r²SCAN on HSE06 geometries gives iron replacing silicon (FeSi) in α-quartz silica in P3_221 (charge +1, spin 3/2, about C2 symmetry, nucleus: O with 1 Fe at 1.69 Å and 1 Si at 1.69 Å, 1.69 Å from the atom with the most spin, mean of 2 alike) a ¹⁷O NQCC of -7.15 MHz and a spin density integrated over the atom's Voronoi cell of 0.114 electrons.
DD-PBE0 on HSE06 geometries predicts that fluorine replacing oxygen neighboring fluorine replacing oxygen (FO–FO) in baddeleyite-type hafnium oxide (charge -1, spin 1/2, on the O site with 3 Hf at a mean 2.08 Å and the O site with 3 Hf at a mean 2.08 Å, about C1 symmetry, nucleus: O with 4 Hf at 2.13 to 2.19 Å, 2.18 Å from the atom with the most spin) (remark: the sign means little, as η is near 1) has a ¹⁷O NQCC of -1.09 MHz.